Computed values

a free-standing (-111) film of 6 cation layers cut from monoclinic (P21/c) ZrO2, with 2 H2O taken up on each face, doped with 2 Al for Zr and 1 O vacancy per 44 Å² cell, dopants in the outermost cation layer by r2SCAN+rVV10 (remark: not checked against measurements; includes a lasting rearrangement of the host) => mean change on doping in the bond vectors of cation layer 1 (counted from the face near the dopants) 0.69 Å, mean change on doping in the bond vectors of cation layer 2 (counted from the face near the dopants) 0.10 Å, mean change on doping in the bond vectors of cation layer 3 (counted from the face near the dopants) 0.02 Å, mean change on doping in the bond vectors of cation layer 4 (counted from the face near the dopants) 0.01 Å, mean change on doping in the bond vectors of cation layer 5 (counted from the face near the dopants) 0.01 Å, mean change on doping in the bond vectors of cation layer 6 (counted from the face near the dopants) 0.01 Å
freestanding (001)-oriented HfO$_{2}$ thin film 6 cation layers thick, cut from the ferroelectric orthorhombic Pca2_1 phase, polarization along the c axis, 1×2 cell, 2 added OH⁻ ions on the positive face and 2 added H⁺ ions on the negative face, 1 La_Hf with 1 H_i in the 52 Å² cell, dopants in the outer cation layer of the negative polar surface by r2SCAN+rVV10 (remark: not checked against measurements) => mean change on doping in the bond vectors of cation layer 1 (counted from the polarization's positive face) 0.00 Å, mean change on doping in the bond vectors of cation layer 2 (counted from the polarization's positive face) 0.01 Å, mean change on doping in the bond vectors of cation layer 3 (counted from the polarization's positive face) 0.02 Å, mean change on doping in the bond vectors of cation layer 4 (counted from the polarization's positive face) 0.05 Å, mean change on doping in the bond vectors of cation layer 5 (counted from the polarization's positive face) 0.17 Å, mean change on doping in the bond vectors of cation layer 6 (counted from the polarization's positive face) 0.32 Å
a free-standing (-111) film of 6 cation layers cut from monoclinic (P21/c) ZrO2, bare, doped with 2 In for Zr and 1 O vacancy per 44 Å² cell, dopants in the outermost cation layer by r2SCAN+rVV10 (remark: not checked against measurements) => mean change on doping in the bond vectors of cation layer 1 (counted from the face near the dopants) 0.39 Å, mean change on doping in the bond vectors of cation layer 2 (counted from the face near the dopants) 0.08 Å, mean change on doping in the bond vectors of cation layer 3 (counted from the face near the dopants) 0.03 Å, mean change on doping in the bond vectors of cation layer 4 (counted from the face near the dopants) 0.01 Å, mean change on doping in the bond vectors of cation layer 5 (counted from the face near the dopants) 0.01 Å, mean change on doping in the bond vectors of cation layer 6 (counted from the face near the dopants) 0.01 Å
a free-standing (111) film of 6 cation layers cut from polar orthorhombic (Pca21) ZrO2, polar axis c, 1×2 cell, with 2 × (OH⁻ added on the positive face and H⁺ added on the negative face), doped with 1 Si for Zr per 92 Å² cell, dopants in the outermost cation layer at the polarization's positive face by r2SCAN+rVV10 (remark: not checked against measurements; includes a lasting rearrangement of the host) => mean change on doping in the bond vectors of cation layer 1 (counted from the polarization's positive face) 0.54 Å, mean change on doping in the bond vectors of cation layer 2 (counted from the polarization's positive face) 0.22 Å, mean change on doping in the bond vectors of cation layer 3 (counted from the polarization's positive face) 0.07 Å, mean change on doping in the bond vectors of cation layer 4 (counted from the polarization's positive face) 0.03 Å, mean change on doping in the bond vectors of cation layer 5 (counted from the polarization's positive face) 0.01 Å, mean change on doping in the bond vectors of cation layer 6 (counted from the polarization's positive face) 0.00 Å
freestanding (001)-oriented ZrO$_{2}$ thin film 6 cation layers thick, cut from the ferroelectric orthorhombic Pca2_1 phase, P along [001], 1×2 supercell, 2 each of OH⁻ on the (+) polar surface and H⁺ on the (−) polar surface, Zr-site doping with 1 Ca plus 1 O vacancy per 53 Å² supercell, Ca in cation layer 1 counted from the (+) surface by r2SCAN+rVV10 (remark: not checked against measurements; the doped film is only metastable) => mean change on doping in the bond vectors of cation layer 1 (counted from the polarization's positive face) 0.92 Å, mean change on doping in the bond vectors of cation layer 2 (counted from the polarization's positive face) 0.25 Å, mean change on doping in the bond vectors of cation layer 3 (counted from the polarization's positive face) 0.08 Å, mean change on doping in the bond vectors of cation layer 4 (counted from the polarization's positive face) 0.03 Å, mean change on doping in the bond vectors of cation layer 5 (counted from the polarization's positive face) 0.02 Å, mean change on doping in the bond vectors of cation layer 6 (counted from the polarization's positive face) 0.01 Å
slab model of the tetragonal HfO$_{2}$ (101) surface (P42/nmc, free-standing, 6 cation layers), indexed on a 3.6 × 3.6 × 5.2 Å cell, 2 H$_{2}$O adsorbed on each face, 2 Gd substituting for Hf and 1 O vacancy per 45 Å² cell, dopants in the central layers by r2SCAN+rVV10 (remark: not checked against measurements; the doped film is only metastable; sensitive to the arrangement of H) => mean change on doping in the bond vectors of cation layer 1 (counted from the face with the higher vacuum level before doping) 0.05 Å, mean change on doping in the bond vectors of cation layer 2 (counted from the face with the higher vacuum level before doping) 0.11 Å, mean change on doping in the bond vectors of cation layer 3 (counted from the face with the higher vacuum level before doping) 0.24 Å, mean change on doping in the bond vectors of cation layer 4 (counted from the face with the higher vacuum level before doping) 0.50 Å, mean change on doping in the bond vectors of cation layer 5 (counted from the face with the higher vacuum level before doping) 0.42 Å, mean change on doping in the bond vectors of cation layer 6 (counted from the face with the higher vacuum level before doping) 0.17 Å